Computed values

| Compound | Symmetry | Case | Functional | Remark | Result |
|---|---|---|---|---|---|
| Mg3Y3PdCuAl | P3 | neutral Pd antisite on the Mg site, 27-atom simulation cell | r2SCAN meta-GGA | - | average outward displacement of the defect's nearest neighbors -0.061 Å; maximum atomic displacement in the host lattice 0.141 Å |
| LaScTl2Se4 | P2/m | neutral Sc vacancy, 32-atom supercell, referenced to the pure elements | MACE-MPA-0 (machine-learned potential) | - | formation energy 5.03 eV |
| Bi2Sb2S3Te3 | P2/m | - | PET-MAD-S 1.6+D3(BJ) (machine-learned potential) | - | bulk modulus B0 30 GPa |
| (11-20) AuIn2SnBi surface | P3m1 | 4.5 Å slab | HSE06 hybrid DFT | doubtful | work function Φ 4.10 eV |
| plutonium oxyfluoride (PuOF) | P4/nmm | (100) slab, 7.8 Å slab | HSE06 hybrid DFT | doubtful | calculated Eg 2.01 eV |
| (10-10) Hf2ZnC surface | P63/mmc | 11.2 Å slab | DFT-LDA | doubtful: it includes the strain energy of another functional's geometry | surface energy σ 2.46 J m-2 |
| Ti4InGeN2 | P-6m2 | - | r2SCAN meta-GGA | - | calculated Eg 0.00 eV |
| MgCo6GaC2 | Fm-3m | neutral Co-on-Mg antisite, 40-atom cell | v2-sregTM | - | average DOS within approximately ±0.4 eV of the Fermi level 0.655 states/eV per atom; spin polarisation near the Fermi level -18.05 %; largest single-site spin moment (m_max) 2.208 μB |
| Fe4Se3S3 | R32 | - | PBEsol+SOC | doubtful: the cell and its end members may not have kept one structure | energy of mixing ΔE_mix (reference states: Fe2Se3 and Fe2S3, both in space group R-3c) 15.62 meV/atom |
| In2Al5P2As5 | R3m | - | r2SCAN meta-GGA | - | unit cell dimension a 4.059 Å; length of lattice vector c 69.73 Å |
| FeMnCo2Ni8 | P-31m | - | r2SCAN meta-GGA | - | S-wave velocity of the polycrystalline material 2.961 km s⁻¹; Debye temperature from elastic constants 445.9 K |
| CsHPtF6 | C2 | neutral F vacancy (site 3 of 3), 36-atom simulation cell | r2SCAN meta-GGA | - | total magnetic moment per cell 1 μB; largest single-site spin moment (m_max) 0.567 μB |